Calculated properties

rev-vdW-DF2 gives a V_{As}^{0} center in ordered In0.75Al0.25P0.75As0.25 [Pmm2] (supercell of 32 atoms) (remark: doubtful: the moment doesn't fit the electron count, so bands are partly filled on this k-mesh) a net spin magnetisation per cell of 0.719 Bohr magnetons and a maximum spin magnetic moment on a single atom of 0.055 Bohr magnetons. r²SCAN+SOC predicts that Na substituting for Sr (site 2 of 2) in Sr4RuGaO8 [Cmmm] (25% Na) (remark: not the ground state) has a net spin magnetisation per cell of 1.992 Bohr magnetons, a maximum spin magnetic moment on a single atom of 1.446 Bohr magnetons and a maximum absolute local orbital moment of 0.128 Bohr magnetons. r2SCAN predicts that a Zr_{V} center in TiVCl6 [C2/m] (substitution level 1/4) has a net spin magnetisation per cell of 1 Bohr magnetons and a maximum spin magnetic moment on a single atom of 2.270 Bohr magnetons. vdW-DF-C09 predicts that N substituting for O in BaZnOS [P3m1] (1 in 9) has a net spin magnetisation per cell of 1 Bohr magnetons and a maximum spin magnetic moment on a single atom of 0.698 Bohr magnetons.